Calculated properties

| compound | system | method | remark | result |
|---|---|---|---|---|
| amorphous indium gallium zinc oxide with an atomic ratio of In:Ga:Zn = 10:1:1 | O atom (bonded to 3 In and 1 Zn at 2.03 to 2.37 Å), defect-free, melt-quenched sample 5 | r2SCAN with semicore states | such values missed their lab check; a learned potential made the glass | quadrupole coupling C_Q of ¹⁷O 2.43 MHz |
| amorphous Ga2O3 | O atom (bonded to 3 Ga; 3.64 Å from the defect) at interstitial H (charge -1; as H on metal; nearest metals Ga at 1.5 Å, Ga at 2.4 Å, Ga at 3.1 Å, Ga at 3.2 Å and Ga at 3.3 Å) | LAK on r2SCAN geometries | such values missed their lab check; a learned potential made the glass; usually not the lowest form at this charge; the sign means little, as η is near 1 | quadrupole coupling C_Q of ¹⁷O -4.53 MHz |
| In-Ga-O in the amorphous phase (In:Ga at. ratio 1:1) | O atom (bonded to 2 In and 1 Ga; 3.40 Å from the defect) at an O vacancy (charge +2; the missing O was bonded to 1 In and 2 Ga; nearest metals Ga at 1.8 Å, In at 1.9 Å, Ga at 2.9 Å, Ga at 3.2 Å and In at 3.7 Å) | r2SCAN | such values missed their lab check; a learned potential made the glass | quadrupole coupling C_Q of ¹⁷O 4.85 MHz; field-gradient asymmetry η 0.44 |
| amorphous indium gallium zinc oxide with an atomic ratio of In:Ga:Zn = 2:3:1 | O atom (bonded to 1 In and 2 Ga; 3.60 Å from the defect) at an O vacancy (charge 0; the missing O was bonded to 1 In and 2 Ga; nearest metals Ga at 1.6 Å, Ga at 1.6 Å, In at 2.3 Å, Ga at 3.5 Å and Ga at 3.8 Å) | HSE06 on r2SCAN geometries | such values missed their lab check; a learned potential made the glass | quadrupole coupling C_Q of ¹⁷O 4.53 MHz |
| In-Ga-O in the amorphous phase (In:Ga at. ratio 2:1) | O atom (bonded to 1 In and 2 Ga; 2.61 Å from the defect) at interstitial H (charge -1; as a hydroxyl; nearest metals Ga at 2.3 Å, Ga at 2.4 Å, In at 2.6 Å, In at 2.8 Å and Ga at 3.0 Å) | LAK on r2SCAN geometries | such values missed their lab check; a learned potential made the glass; it may ionize in a larger cell; metals trap two of the electrons, and in HSE06 such forms are almost never as stable as charge +1; includes a lasting rearrangement of the glass | quadrupole coupling C_Q of ¹⁷O 3.65 MHz |
| Ga-Zn-O in the amorphous phase (Ga:Zn at. ratio 2:1) | O atom (neighbours Ga at 1.83 Å (which has 4 O), Zn at 1.87 Å (3 O), Ga at 1.87 Å (5 O); 2.49 Å from the defect) at interstitial H (charge -1; as H on metal; nearest metals Ga at 1.6 Å, Zn at 1.9 Å, Ga at 3.0 Å, Ga at 3.3 Å and Ga at 3.6 Å) | LAK on r2SCAN geometries | such values missed their lab check; a learned potential made the glass; usually not the lowest form at this charge; includes a lasting rearrangement of the glass | quadrupole coupling C_Q of ¹⁷O 3.84 MHz; field-gradient asymmetry η 0.32 |
| In-Ga-O in the amorphous phase (In:Ga at. ratio 1:5) | O atom (of a hydroxyl; neighbours Ga at 1.90 Å (which has 4 O), Ga at 2.06 Å (5 O); H at 0.977 Å; 0.98 Å from the defect) at interstitial H (charge +1; as a hydroxyl; nearest metals Ga at 2.4 Å, Ga at 2.6 Å, Ga at 2.9 Å, Ga at 2.9 Å and In at 3.1 Å) | HSE06 on r2SCAN geometries | such values missed their lab check; a learned potential made the glass; includes a lasting rearrangement of the glass | quadrupole coupling C_Q of ¹⁷O 6.52 MHz; field-gradient asymmetry η 0.56 |
| In-Zn-O in the amorphous phase (In:Zn at. ratio 1:2) | O atom (bonded to 2 In and 2 Zn at 2.00 to 2.20 Å), defect-free, melt-quenched sample 7 | r2SCAN with semicore states | such values missed their lab check; a learned potential made the glass | quadrupole coupling C_Q of ¹⁷O -2.76 MHz |
| amorphous In-Ga-Zn oxide (In:Ga:Zn = 3:1:1) | O atom (bonded to 3 In and 1 Zn; 3.39 Å from the defect) at interstitial H (charge -1; as H on metal; nearest metals Zn at 1.6 Å, In at 2.0 Å, In at 2.7 Å, Ga at 3.1 Å and In at 3.4 Å) | HSE06 on r2SCAN geometries | such values missed their lab check; a learned potential made the glass; usually not the lowest form at this charge; the sign means little, as η is near 1 | quadrupole coupling C_Q of ¹⁷O 1.54 MHz |
| Ga-Zn-O in the amorphous phase (Ga:Zn at. ratio 1:1) | O atom (bonded to 2 Ga and 1 Zn; 3.17 Å from the defect) (the higher in coupling of 2 such) at an O vacancy (charge +2; the missing O was bonded to 2 Ga and 1 Zn; nearest metals Ga at 1.9 Å, Zn at 2.0 Å, Ga at 2.7 Å, Ga at 3.3 Å and Zn at 3.4 Å) | r2SCAN | such values missed their lab check; a learned potential made the glass | quadrupole coupling C_Q of ¹⁷O 5.38 MHz; field-gradient asymmetry η 0.86 |
| In-Zn-O in the amorphous phase (In:Zn at. ratio 1:5) | O atom (bonded to 4 Zn; 3.52 Å from the defect) at interstitial H (charge -1; as a hydroxyl; nearest metals Zn at 2.2 Å, Zn at 2.3 Å, Zn at 2.4 Å, Zn at 2.4 Å and Zn at 2.5 Å) | LAK on r2SCAN geometries | such values missed their lab check; a learned potential made the glass; metals trap two of the electrons, and in HSE06 such forms are almost never as stable as charge +1; includes a lasting rearrangement of the glass | quadrupole coupling C_Q of ¹⁷O 2.12 MHz |
| amorphous indium gallium zinc oxide with an atomic ratio of In:Ga:Zn = 5:1:6 | O atom (bonded to 1 In, 1 Ga and 2 Zn; 2.19 Å from the defect) at interstitial H (charge +1; as a hydroxyl; nearest metals Zn at 2.4 Å, Ga at 2.6 Å, Zn at 2.6 Å, Zn at 2.7 Å and In at 2.8 Å) | HSE06 on r2SCAN geometries | such values missed their lab check; a learned potential made the glass | quadrupole coupling C_Q of ¹⁷O -3.20 MHz |
| Ga-Zn-O in the amorphous phase (Ga:Zn at. ratio 1:5) | O atom (bonded to 4 Zn; 2.76 Å from the defect) at interstitial H (charge -1; as H on metal; nearest metals Zn at 1.7 Å, Ga at 1.8 Å, Zn at 2.2 Å, Zn at 3.0 Å and Zn at 3.1 Å) | r2SCAN | such values missed their lab check; a learned potential made the glass; usually not the lowest form at this charge | quadrupole coupling C_Q of ¹⁷O -2.07 MHz; field-gradient asymmetry η 0.06 |
| Ga-Zn-O in the amorphous phase (Ga:Zn at. ratio 1:2) | O atom (neighbours Zn at 1.86 Å (which has 2 O), Zn at 1.90 Å (4 O), Zn at 2.05 Å (4 O), Zn at 2.10 Å (4 O); 2.67 Å from the defect) at an O vacancy (charge 0; the missing O was bonded to 1 Ga and 3 Zn; nearest metals Zn at 1.4 Å, Ga at 1.7 Å, Zn at 2.5 Å, Zn at 2.7 Å and Zn at 2.8 Å) | LAK on r2SCAN geometries | such values missed their lab check; a learned potential made the glass | quadrupole coupling C_Q of ¹⁷O -2.48 MHz; field-gradient asymmetry η 0.58 |
| In2O3 in the amorphous state | O atom (bonded to 4 In; 3.99 Å from the defect) (the lower in coupling of 2 such) at interstitial H (charge -1; as a hydroxyl; nearest metals In at 2.4 Å, In at 2.5 Å, In at 2.7 Å, In at 2.9 Å and In at 2.9 Å) | HSE06 on r2SCAN geometries | such values missed their lab check; a learned potential made the glass; it may ionize in a larger cell; metals trap two of the electrons, and in HSE06 such forms are almost never as stable as charge +1; includes a lasting rearrangement of the glass | quadrupole coupling C_Q of ¹⁷O 2.30 MHz |
| amorphous Ga-Zn oxide (Ga:Zn = 5:1) | O atom (bonded to 3 Ga at 1.83 to 1.93 Å), defect-free, quenched sample 4 | LAK on r2SCAN geometries | such values missed their lab check; a learned potential made the glass | quadrupole coupling C_Q of ¹⁷O 4.14 MHz |
| amorphous indium gallium zinc oxide with an atomic ratio of In:Ga:Zn = 1:3:2 | O atom (bonded to 2 Ga and 1 Zn; to 2 Ga and 2 Zn without the defect; 1.65 Å from the defect) at an O vacancy (charge +2; the missing O was bonded to 2 Ga and 1 Zn; nearest metals Ga at 1.9 Å, Zn at 2.6 Å, Ga at 2.6 Å, Ga at 3.3 Å and Zn at 3.4 Å) | LAK on r2SCAN geometries | such values missed their lab check; a learned potential made the glass | quadrupole coupling C_Q of ¹⁷O 5.16 MHz |
| In-Zn-O in the amorphous phase (In:Zn at. ratio 2:1) | O atom (bonded to 2 In and 2 Zn at 2.01 to 2.25 Å), defect-free, melt-quenched sample 5 | r2SCAN with semicore states | such values missed their lab check; a learned potential made the glass | quadrupole coupling C_Q of ¹⁷O 1.32 MHz |
| a-InGaZnO4 cooled at a rate of 270 × 10¹² K/s | O atom (bonded to 2 In and 2 Zn; 2.72 Å from the defect) at an O vacancy with one H 4.0 Å away (charge +1; as H on metal; the missing O was bonded to 1 In and 2 Zn; the metals nearest to the vacant site are Zn at 1.8 Å, In at 2.2 Å, Zn at 2.3 Å, In at 2.8 Å and Ga at 3.1 Å) | HSE06 on r2SCAN geometries | such values missed their lab check; a learned potential made the glass; includes a lasting rearrangement of the glass; the sign means little, as η is near 1 | quadrupole coupling C_Q of ¹⁷O -2.34 MHz |
| amorphous indium gallium zinc oxide with an atomic ratio of In:Ga:Zn = 1:3:6 | O atom (bonded to 3 Zn; 3.46 Å from the defect) at an O vacancy (charge +2; the missing O was bonded to 1 Ga and 3 Zn; nearest metals Ga at 2.0 Å, Zn at 2.1 Å, Zn at 2.7 Å, Zn at 2.8 Å and Ga at 3.4 Å) | HSE06 on r2SCAN geometries | such values missed their lab check; a learned potential made the glass | quadrupole coupling C_Q of ¹⁷O 4.47 MHz |
| amorphous In-Ga oxide (In:Ga = 1:2) | O atom (bonded to 3 Ga; 3.77 Å from the defect) at an O vacancy holding one H (charge -1; as H on metal; the missing O was bonded to 2 In and 1 Ga; nearest metals In at 1.9 Å, In at 1.9 Å, Ga at 1.9 Å, In at 3.3 Å and Ga at 3.5 Å) | r2SCAN | such values missed their lab check; a learned potential made the glass; metals trap two of the electrons, and in HSE06 such forms are almost never as stable as charge +1 | quadrupole coupling C_Q of ¹⁷O 5.73 MHz; field-gradient asymmetry η 0.59 |
| amorphous In-Zn oxide (In:Zn = 1:3) | O atom (bonded to 3 Zn at 1.87 to 1.91 Å), defect-free, quenched sample 7 | LAK on r2SCAN geometries | such values missed their lab check; a learned potential made the glass | quadrupole coupling C_Q of ¹⁷O 3.91 MHz |
| In-Zn-O in the amorphous phase (In:Zn at. ratio 1:1) | O atom (bonded to 2 In and 1 Zn; 1.82 Å from the defect) at interstitial H (charge -1; as a hydroxyl; nearest metals Zn at 2.5 Å, Zn at 2.6 Å, Zn at 2.7 Å, In at 2.9 Å and Zn at 3.2 Å) | r2SCAN | such values missed their lab check; a learned potential made the glass; it may ionize in a larger cell; metals trap two of the electrons, and in HSE06 such forms are almost never as stable as charge +1 | quadrupole coupling C_Q of ¹⁷O 3.27 MHz; field-gradient asymmetry η 0.10 |
| amorphous In-Ga-Zn oxide (In:Ga:Zn = 4:2:3) | O atom (bonded to 1 Ga and 3 Zn; 2.71 Å from the defect) at an O vacancy holding one H (charge -1; as H on metal; the missing O was bonded to 2 In and 2 Zn; nearest metals In at 1.7 Å, In at 2.1 Å, Zn at 2.3 Å, Zn at 2.3 Å and In at 3.2 Å) | LAK on r2SCAN geometries | such values missed their lab check; a learned potential made the glass; metals trap two of the electrons, and in HSE06 such forms are almost never as stable as charge +1 | quadrupole coupling C_Q of ¹⁷O -1.56 MHz |
| In-Zn-O in the amorphous phase (In:Zn at. ratio 5:1) | O atom (bonded to 4 In at 2.15 to 2.63 Å), defect-free, melt-quenched sample 5 | LAK on r2SCAN geometries | such values missed their lab check; a learned potential made the glass | quadrupole coupling C_Q of ¹⁷O 3.35 MHz |
| amorphous indium gallium zinc oxide with an atomic ratio of In:Ga:Zn = 1:1:4 | O atom (neighbours Ga at 1.91 Å (which has 4 O), Ga at 1.94 Å (4 O), Zn at 2.04 Å (4 O), In at 2.28 Å (5 O); 3.13 Å from the defect) at an O vacancy holding one H (charge +1; as H on metal; the missing O was bonded to 2 In and 2 Zn; nearest metals In at 1.9 Å, Zn at 2.0 Å, Zn at 2.2 Å, In at 3.0 Å and Ga at 3.0 Å) | HSE06 on r2SCAN geometries | such values missed their lab check; a learned potential made the glass | quadrupole coupling C_Q of ¹⁷O -2.72 MHz; field-gradient asymmetry η 0.66 |
| amorphous indium gallium zinc oxide with an atomic ratio of In:Ga:Zn = 5:1:3 | O atom (bonded to 4 In; 3.03 Å from the defect) at an O vacancy holding one H (charge -1; as H on metal; the missing O was bonded to 2 In and 2 Zn; nearest metals In at 1.6 Å, In at 2.0 Å, Zn at 2.1 Å, Zn at 3.2 Å and Zn at 3.5 Å) | r2SCAN | such values missed their lab check; a learned potential made the glass; metals trap two of the electrons, and in HSE06 such forms are almost never as stable as charge +1 | quadrupole coupling C_Q of ¹⁷O -2.45 MHz; field-gradient asymmetry η 0.47 |
| amorphous indium gallium zinc oxide with an atomic ratio of In:Ga:Zn = 1:4:1 | O atom (bonded to 2 In and 2 Ga; 2.69 Å from the defect) at an O vacancy (charge 0; the missing O was bonded to 2 Ga and 1 Zn; nearest metals Ga at 1.6 Å, Zn at 1.7 Å, Ga at 2.2 Å, Ga at 2.6 Å and In at 3.3 Å) | HSE06 on r2SCAN geometries | such values missed their lab check; a learned potential made the glass | quadrupole coupling C_Q of ¹⁷O 2.67 MHz |
| amorphous indium gallium zinc oxide with an atomic ratio of In:Ga:Zn = 3:2:1 | O atom (neighbours Ga at 1.82 Å (which has 4 O), Ga at 1.88 Å (5 O), In at 2.10 Å (6 O); 3.42 Å from the defect) at an O vacancy holding two H (charge 0; as two H on metals; the missing O was bonded to 3 In and 1 Ga; nearest metals In at 2.1 Å, Ga at 2.2 Å, In at 2.4 Å, In at 2.4 Å and Ga at 3.7 Å) | HSE06 on r2SCAN geometries | such values missed their lab check; a learned potential made the glass; the sign means little, as η is near 1 | quadrupole coupling C_Q of ¹⁷O 3.93 MHz; field-gradient asymmetry η 0.87 |
| amorphous indium gallium zinc oxide with an atomic ratio of In:Ga:Zn = 2:1:2 | O atom (bonded to 1 In, 1 Ga and 2 Zn at 1.87 to 2.57 Å), defect-free, melt-quenched sample 6 | r2SCAN with semicore states | such values missed their lab check; a learned potential made the glass | quadrupole coupling C_Q of ¹⁷O -2.80 MHz |
| amorphous indium gallium zinc oxide with an atomic ratio of In:Ga:Zn = 1:1:2 | O atom (bonded to 4 Zn; 3.96 Å from the defect) at an O vacancy (charge 0; the missing O was bonded to 2 In and 2 Zn; nearest metals Zn at 1.6 Å, In at 1.9 Å, In at 2.4 Å, Zn at 2.6 Å and Ga at 3.3 Å) | LAK on r2SCAN geometries | such values missed their lab check; a learned potential made the glass | quadrupole coupling C_Q of ¹⁷O -1.81 MHz |
| amorphous indium gallium zinc oxide with an atomic ratio of In:Ga:Zn = 2:1:3 | O atom (bonded to 2 Ga and 1 Zn at 1.84 to 1.98 Å), defect-free, melt-quenched sample 3 | LAK on r2SCAN geometries | such values missed their lab check; a learned potential made the glass | quadrupole coupling C_Q of ¹⁷O 4.56 MHz |